Simulation summary

* amorphous SiO2 with 4.1 OH per 100 Å² of surface, reaction Mo(CO)6 → Mo(CO)5* + CO, 1.45 nm² supercell, gas pressure 10 Pa: transition-state theory on r2SCAN+rVV10 (remark: this method missed its lab check on sticking probabilities; one patch of a glass that a learned potential made; the slab has a lower form) log₁₀ of the net reaction rate per surface site (s⁻¹) at 150 °C, side reactions ignored -5.7, log₁₀ of the net reaction rate per surface site (s⁻¹) at 250 °C, side reactions ignored -4.7, log₁₀ of the net reaction rate per surface site (s⁻¹) at 350 °C, side reactions ignored -4.0, log₁₀ of the net reaction rate per surface site (s⁻¹) at 450 °C, side reactions ignored -3.5